When a Ni2ZnGe(110) slab in Fm-3m is calculated with PET-MAD, on a structure that it relaxed and DFT didn't, the hydrogen adatom adsorption energy E_ad predicted by an ML potential on its own relaxed structure is -0.55 eV, the E_ads(CH3) from MLIP relaxation is 0.74 eV and the hydrogen adsorption energy minus CH3 adsorption energy, relaxed and evaluated with a machine-learning interatomic potential is -1.29 eV.